Computed values

AgCoZr4(110) surface [P4/mmm, no. 123], slab thickness = 6.8 Å
functional: PBEsol+DMFT
max. long-lived d moment (PM state): 0.585 μ_B
maximum instantaneous local moment of a d shell: 1.547 μ_B
quasiparticle mass renormalisation: 1.151

Ra2AuO3 [Immm], (010) surface, 8.9 Å film
functional: PBEsol
E_vac − E_CBM: 1.7 eV

NbRb2Se8TaTl4 [P-42m, no. 111]
functional: PBEsol
remark: doubtful
electron effective mass m*: 1.32 m_0

As2BCs3 [C2/c, no. 15]
functional: r2SCAN
bulk modulus B: 15 GPa

TaRu3Si2 [P4/mmm]
functional: MACE-MPA-0 (machine-learned potential)
volume: 14 Å³ per atom

CdMgO3Zn [P-4m2, no. 115], oxygen-site nitrogen (next to 2 Cd and 2 Zn), 1 out of 24
functional: HSE06
remark: doubtful: the run may have ended in a false, metastable or unconverged electronic or spin state
calculated largest spacing between adjacent energy levels near the Fermi level: 0.496 eV
calculated occupied-unoccupied gap: 0.000 eV
highest spin moment of any atom: 0.637 μ_B

Al9Ni4Pt2 [R3]
functional: GAM
electronic DOS in a window of about ±0.4 eV centered on the Fermi energy: 0.283 states/eV per atom
formation energy referenced to the P-3m1 phases of Al3Ni2 and Al3Pt2: 11.71 meV per atom

Mg2HgZnS4 [P3m1], (11-20) surface, 8.0 Å film
functional: HSE06
calculated minimum direct band gap: 3.063 eV

PtSSn [Pca21, no. 29], neutral platinum vacancy, 24-atom cell, chemical potentials of the pure elements
functional: HSE06
remark: doubtful: it includes the strain energy of another functional's geometry
E_f: 3.4 eV

NbTaTi3, (110)-oriented slab, ~10 Å thick, indexed on the ordered crystal's axes, outermost Nb replaced by Hf
functional: BEEF-vdW
electronic DOS in a window of about ±0.2 eV centered on the Fermi energy: 1.620 states/eV per atom

Ga3La2Pt4Si [P-4m2, no. 115], neutral lanthanum-on-gallium antisite defect (4-fold site), periodic cell with 30 atoms
functional: r2SCAN
mean radial displacement of the defect's first coordination shell (positive outward): 0.211 Å
largest displacement magnitude among host-lattice atoms: 0.215 Å

InSiTe3 [P-31m], Bi substituting for Si, 25% Bi
functional: rVV10
remark: doubtful: the moment doesn't fit the electron count, so bands are partly filled on this k-mesh
net spin magnetisation per cell: 0.860 μ_B
highest spin moment of any atom: 0.195 μ_B

InPt9Sn2 [P4/mmm, no. 123], platinum-site iridium (site 3 of 4), 1 out of 36
functional: HSE06
electronic DOS in a window of about ±0.4 eV centered on the Fermi energy: 0.377 states/eV per atom

Rh8V, (100)-oriented slab, ≈8-Å-thick layer, film plane {110} in the underlying cubic frame
functional: PBEsol+DMFT
max. long-lived d moment (PM state): 0.229 μ_B
maximum instantaneous local moment of a d shell: 1.844 μ_B
quasiparticle mass renormalisation: 1.258

CdGePAs [Cc]
functional: HSE06
calculated band-gap energy: 1.0 eV

AlAs4GaIn2 [I-42m, no. 121], neutral gallium-on-aluminum antisite defect, 40-atom cell, chemical potentials of the pure elements
functional: PET-OMAD-S (machine-learned potential)
E_f: 0.3 eV